| formula | symmetry | method | remark | softest optical mode frequency at q = 0 (negative if unstable) [1/cm] |
|---|---|---|---|---|
| tricalcium diphosphide | P-3m1 | PBEsol | - | 142.6 |
| Al3InPAsSb2 | Amm2 | r2SCAN | - | 55.79 |
| Hf2Ti2O | P4/mmm | r2SCAN | - | 132.2 |
| CrO | P42/mmc | PBEsol | not the ground state | 203.1 |